According to transition-state theory on ωB97M-V//r2SCAN+rVV10, the reaction [C2H3O2]* + Ru(chd)(CO)3 → [C2H3O2]Ru(chd)(CO)2* + CO (Ru(chd)(CO)3 = tricarbonyl(1,3-cyclohexadiene)ruthenium) at a full inhibitor layer of acetic acid (bound by AcOH + NH2* → C2H3O2* + NH3; 4.3 per nm²), less one molecule per cell, on amorphous Si3N4 film surface with NH2 and NH site densities of 4.3 and 4.3 nm⁻², respectively (lateral cell area 1.16 nm², under 10 Pa of gas) (remark: not checked against measurements; from a constrained structure, not a true saddle; its edge-sharing tetrahedra may be unusually reactive; one patch of a glass that a learned potential made; the separated products may be too high; the slab has a lower form; with estimated vibrations) has a log10 of the net rate per site in s⁻¹, ignoring competing reactions (150 °C) of -14.2, a log10 of the net rate per site in s⁻¹, ignoring competing reactions (250 °C) of -11.6 and a log10 of the net rate per site in s⁻¹, ignoring competing reactions (350 °C) of -9.8.

According to transition-state theory on HSE06-D3(BJ)//r2SCAN+rVV10, the reaction [C2H5O]* + Hf(NMe2)4 → NMe2* + [C2H5O]Hf(NMe2)3 (Hf(NMe2)4 = tetrakis(dimethylamido)hafnium) at a full inhibitor layer of ethanol (bound by EtOH + OH* → C2H5O* + H2O; 5.9 per nm²) on a-HfO2 slab with 6.7 surface OH per nm² (lateral cell area 1.19 nm², under 10 Pa of gas) (remark: not checked against measurements; from a constrained structure, not a true saddle; one patch of a glass that a learned potential made; with estimated vibrations) has a log10 of the net rate per site in s⁻¹, ignoring competing reactions (150 °C) of -30.8, a log10 of the net rate per site in s⁻¹, ignoring competing reactions (250 °C) of -26.4 and a log10 of the net rate per site in s⁻¹, ignoring competing reactions (350 °C) of -23.4.

According to transition-state theory on optB88-vdW//r2SCAN+rVV10, the reaction RuCpEt(CO)2 → Ru(C5H5)Et(CO)* + CO (RuCpEt(CO)2 = dicarbonyl(cyclopentadienyl)(ethyl)ruthenium) on hydroxylated ZrO2(-111) in the monoclinic phase, with 4.5 bridging OH/nm² (lateral cell area 1.33 nm², under 10 Pa of gas) (remark: r2SCAN+rVV10 missed its lab check on sticking probabilities; with estimated vibrations) has a log10 of the net rate per site in s⁻¹, ignoring competing reactions (150 °C) of -12.3, a log10 of the net rate per site in s⁻¹, ignoring competing reactions (250 °C) of -10.2, a log10 of the net rate per site in s⁻¹, ignoring competing reactions (350 °C) of -8.7 and a log10 of the net rate per site in s⁻¹, ignoring competing reactions (450 °C) of -7.7.

According to transition-state theory on rev-vdW-DF2//r2SCAN+rVV10, the reaction [C5H14NSi]* + SiH2(NEt2)2 → NEt2* + [C5H14NSi]SiH2(NEt2)* (SiH2(NEt2)2 = bis(diethylamino)silane) at a full inhibitor layer of (dimethylamino)trimethylsilane (bound by SiMe3(NMe2) → SiC5H14N* + ½ H2; 2.0 per nm²) on Mo (110), bare (lateral cell area 1.54 nm², under 10 Pa of gas) (remark: not checked against measurements; from a constrained structure, not a true saddle; the final products' energy is unknown; with estimated vibrations) has a log10 of the net rate per site in s⁻¹, ignoring competing reactions (150 °C) of -37.2, a log10 of the net rate per site in s⁻¹, ignoring competing reactions (250 °C) of -30.7 and a log10 of the net rate per site in s⁻¹, ignoring competing reactions (350 °C) of -26.3.

At the transition-state theory on HSE06-D3(BJ)//r2SCAN+rVV10 level, the reaction Mo(cht)(CO)3 → Mo(cht)(CO)2* + CO (Mo(cht)(CO)3 = tricarbonyl(cycloheptatriene)molybdenum) at a full inhibitor layer of trimethoxy(propyl)silane (bound by Si(nPr)(OMe)3 + H* → SiC5H13O2* + CH4O; 2.8 per nm²) on a-SiO2 slab with 4.1 surface OH per nm² (lateral cell area 1.45 nm², under 10 Pa of gas) (remark: not checked against measurements; a structure isn't fully relaxed; from a constrained structure, not a true saddle; one patch of a glass that a learned potential made; the final products' energy is unknown; the slab has a lower form; with estimated vibrations) shows a log10 of the net rate per site in s⁻¹, ignoring competing reactions (150 °C) of -53.8, a log10 of the net rate per site in s⁻¹, ignoring competing reactions (250 °C) of -43.7 and a log10 of the net rate per site in s⁻¹, ignoring competing reactions (350 °C) of -36.9.

At the transition-state theory on r2SCAN+rVV10 level, the reaction HfCp(NMe2)3 → Hf(C5H5)(NMe2)2* + NMe2* (HfCp(NMe2)3 = (cyclopentadienyl)tris(dimethylamido)hafnium) at a full inhibitor layer of butylamine (bound by BuNH2 → C4H10N* + ½ H2; 6.1 per nm²) on bare W(110) (1.48 nm² cell, gas at 10 Pa) (remark: not checked against measurements; a surface atom is drawn up, over an unknown barrier; from a constrained structure, not a true saddle; the final products' energy is unknown; with estimated vibrations) shows a log10 of the net rate per site in s⁻¹, ignoring competing reactions (150 °C) of -126.2, a log10 of the net rate per site in s⁻¹, ignoring competing reactions (250 °C) of -103.4 and a log10 of the net rate per site in s⁻¹, ignoring competing reactions (350 °C) of -88.0.

At the transition-state theory on rev-vdW-DF2//r2SCAN+rVV10 level, the reaction SiH2I2 → SiHI2* + H* on Cu (111), bare (lateral cell area 0.88 nm², under 10 Pa of gas) (remark: this method missed its lab check on sticking probabilities; assumes that the H is carried off; the adsorbed molecule has a nearly broken bond; with estimated vibrations) shows a log10 of the net rate per site in s⁻¹, ignoring competing reactions (150 °C) of -0.6, a log10 of the net rate per site in s⁻¹, ignoring competing reactions (250 °C) of 2.0, a log10 of the net rate per site in s⁻¹, ignoring competing reactions (350 °C) of 3.7 and a log10 of the net rate per site in s⁻¹, ignoring competing reactions (450 °C) of 4.0.

According to transition-state theory on rev-vdW-DF2//r2SCAN+rVV10, the reaction Ru(chd)(CO)3 → C9H7O3Ru* + H* (by C-H scission, on the surface's metal atoms; Ru(chd)(CO)3 = tricarbonyl(1,3-cyclohexadiene)ruthenium) at a full inhibitor layer of butylphosphonic acid (bound by BuPO3H2 → PC4H10O3* + ½ H2; 5.6 per nm²), less one molecule per cell, on clean (100) surface of TiN (lateral cell area 1.78 nm², under 10 Pa of gas) (remark: not checked against measurements; from a constrained structure, not a true saddle; the final products' energy is unknown; with estimated vibrations) has a log10 of the net rate per site in s⁻¹, ignoring competing reactions (150 °C) of -41.1, a log10 of the net rate per site in s⁻¹, ignoring competing reactions (250 °C) of -33.6 and a log10 of the net rate per site in s⁻¹, ignoring competing reactions (350 °C) of -28.5.

At the transition-state theory on rev-vdW-DF2//r2SCAN+rVV10 level, the reaction O-H* + MoO2Cl2 → O-MoO2Cl* + HCl at a full inhibitor layer of pyrrole (bound by pyrrole + OH* → C4H4N* + H2O; 2.7 per nm²), less one molecule per cell, on a-Al2O3 slab with 7.2 surface OH per nm² (lateral cell area 1.11 nm², under 10 Pa of gas) (remark: not checked against measurements; no saddle was found; one patch of a glass that a learned potential made; the products lie above the transition state; the slab has a lower form; with estimated vibrations) shows a log10 of the net rate per site in s⁻¹, ignoring competing reactions (250 °C) of 2.9, a log10 of the net rate per site in s⁻¹, ignoring competing reactions (400 °C) of 2.6 and a log10 of the net rate per site in s⁻¹, ignoring competing reactions (550 °C) of 2.3.

At the transition-state theory on HSE06-D3(BJ)//r2SCAN+rVV10 level, the reaction N-H* + MoF6 → N-MoF5* + HF on amorphous Si2N2O with surface coverages of 1.7 nm⁻² for NH2, 3.4 nm⁻² for OH and 3.4 nm⁻² for NH (lateral cell area 1.18 nm², under 10 Pa of gas) (remark: r2SCAN+rVV10 missed its lab check on sticking probabilities; includes a surface proton's move; its edge-sharing tetrahedra may be unusually reactive; one patch of a glass that a learned potential made; other bonds change too; the adsorbed by-product has given its proton to another atom; the slab has a lower form; with estimated vibrations) shows a log10 of the net rate per site in s⁻¹, ignoring competing reactions (150 °C) of -0.5, a log10 of the net rate per site in s⁻¹, ignoring competing reactions (250 °C) of -0.7, a log10 of the net rate per site in s⁻¹, ignoring competing reactions (350 °C) of -0.8 and a log10 of the net rate per site in s⁻¹, ignoring competing reactions (450 °C) of -0.9.

According to transition-state theory on rev-vdW-DF2//r2SCAN+rVV10, the reaction O-H* + MoCl5 → O-MoCl4* + HCl at a full inhibitor layer of trimethoxy(propyl)silane (bound by Si(nPr)(OMe)3 + H* → SiC5H13O2* + CH4O; 2.0 per nm²) on a-TiO2 slab with 4.1 surface OH per nm² (lateral cell area 1.46 nm², under 10 Pa of gas) (remark: not checked against measurements; from a constrained structure, not a true saddle; one patch of a glass that a learned potential made; the separated products may be too high; with estimated vibrations) has a log10 of the net rate per site in s⁻¹, ignoring competing reactions (250 °C) of -3.3, a log10 of the net rate per site in s⁻¹, ignoring competing reactions (400 °C) of -2.9 and a log10 of the net rate per site in s⁻¹, ignoring competing reactions (550 °C) of -2.6.

At the transition-state theory on ωB97M-V//r2SCAN+rVV10 level, the reaction C4H12NOSi* + H* → C4H13NOSi at a full inhibitor layer of bis(dimethylamino)dimethylsilane (bound by SiMe2(NMe2)2 + H* → SiC4H12N* + C2H7N; 3.1 per nm²) on a-Ta2O5 slab with 4.7 surface OH per nm² (slab cell with a surface area of 1.27 nm²) (remark: r2SCAN+rVV10 missed its lab check on layers' densities and losses; one patch of a glass that a learned potential made; the loss may only thin the layer; the slab has a lower form) shows a log10 of the net rate per site in s⁻¹, ignoring competing reactions (150 °C) of -6.2, a log10 of the net rate per site in s⁻¹, ignoring competing reactions (250 °C) of -1.1, a log10 of the net rate per site in s⁻¹, ignoring competing reactions (350 °C) of 2.4 and a log10 of the net rate per site in s⁻¹, ignoring competing reactions (450 °C) of 4.8.

According to transition-state theory on optB88-vdW//r2SCAN+rVV10, the reaction MoO2Cl* + H2 → (MoO2Cl·H2)* (with its H-H bond parted) on amorphous MoO3 with 4.1 OH per nm² (a model of molybdenum's native oxide), carrying the product of O-H* + MoO2Cl2 → O-MoO2Cl* + HCl (lateral cell area 1.46 nm², under 10 Pa of gas) (remark: not checked against measurements; a structure isn't fully relaxed; one patch of a glass that a learned potential made; the path was followed in a higher electronic state; the precursor's own reaction is doubtful; with estimated vibrations) has a log10 of the net rate per site in s⁻¹, ignoring competing reactions (150 °C) of -17.3, a log10 of the net rate per site in s⁻¹, ignoring competing reactions (250 °C) of -13.5, a log10 of the net rate per site in s⁻¹, ignoring competing reactions (350 °C) of -11.0 and a log10 of the net rate per site in s⁻¹, ignoring competing reactions (450 °C) of -9.1.

At the transition-state theory on rev-vdW-DF2//r2SCAN+rVV10 level, the reaction Ru(tmm)(CO)3 → Ru(tmm)(CO)2* + CO* (Ru(tmm)(CO)3 = tricarbonyl(trimethylenemethane)ruthenium) at a full inhibitor layer of benzotriazole (bound by benzotriazole → C6H5N3*; 1.9 per nm²) on Ru (0001), bare (lateral cell area 1.57 nm², under 10 Pa of gas) (remark: not checked against measurements; from a constrained structure, not a true saddle; the inhibitors move aside, over an unknown barrier; with estimated vibrations) shows a log10 of the net rate per site in s⁻¹, ignoring competing reactions (150 °C) of 4.2, a log10 of the net rate per site in s⁻¹, ignoring competing reactions (250 °C) of 4.2 and a log10 of the net rate per site in s⁻¹, ignoring competing reactions (350 °C) of 3.3.

According to transition-state theory on HSE06-D3(BJ)//r2SCAN+rVV10, the reaction [C5H7O2]* + MoCl5 → Cl* + [C5H7O2]MoCl4* at a full inhibitor layer of acetylacetone (enol) (bound by Hacac + OH* → C5H7O2* + H2O; 2.8 per nm²) on wurtzite CoO(0001) with 5.7 bridging OH per nm² (a model of cobalt's native oxide) (1.40 nm² cell, gas at 10 Pa) (remark: not checked against measurements; from a constrained structure, not a true saddle; its electronic state is in doubt; the product can fall back, so it assumes a further step that takes 1 s; with estimated vibrations) has a log10 of the net rate per site in s⁻¹, ignoring competing reactions (250 °C) of -25.7, a log10 of the net rate per site in s⁻¹, ignoring competing reactions (400 °C) of -17.0 and a log10 of the net rate per site in s⁻¹, ignoring competing reactions (550 °C) of -13.0.

According to transition-state theory on optB88-vdW//r2SCAN+rVV10, the reaction O-[C3H9Si]* + MoCl5 → O-MoCl4* + [C3H9Si]Cl at a full inhibitor layer of (dimethylamino)trimethylsilane (bound by SiMe3(NMe2) + H* → SiC3H9* + C2H7N; 2.7 per nm²) on amorphous WO3 with 4.1 OH per nm² (a model of tungsten's native oxide) (1.46 nm² cell, gas at 10 Pa) (remark: not checked against measurements; a surface atom is drawn up, over an unknown barrier; an unconfirmed saddle; one patch of a glass that a learned potential made; with estimated vibrations) has a log10 of the net rate per site in s⁻¹, ignoring competing reactions (250 °C) of -17.9, a log10 of the net rate per site in s⁻¹, ignoring competing reactions (400 °C) of -14.3 and a log10 of the net rate per site in s⁻¹, ignoring competing reactions (550 °C) of -11.9.